Crystal	System	Theory	Remark	As 3d ΔBE due to the defect (initial state, single atom, r = 3.8 Å from the defect centre) [eV]	As 3d ΔBE due to the defect (initial state, single atom, r = 3.9 Å from the defect centre) [eV]	As 3d ΔBE due to the defect (initial state, single atom, r = 4.1 Å from the defect centre) [eV]	As 3d ΔBE due to the defect (initial state, single atom, r = 4.2 Å from the defect centre) [eV]	Initial-state As 3d core-level shift (CLS) in binding energy due to the defect for a single atom at 4.3 Å from its centre (lower in value of 2 inequivalent sites there) [eV]	Defect-induced initial-state As 3d binding-energy shift for one atom 4.3 Å from the defect center (higher-valued of 2 site types at that distance) [eV]
Al2O3/As-terminated In0.5Ga0.5As(001)	O on As's site with added H (charge 0; 4.4 Å into the In0.5Ga0.5As from the interface; nearest its centre are H at 0.5 Å, O at 0.5 Å and Ga at 2.1 Å) in a stack	PBEsol on HSE06 geometries	atoms' shifts narrowly missed their lab check; one small model of the interface; the alloy is an ordered stand-in	-0.05	0.02	-0.01	-0.30	0.06	0.14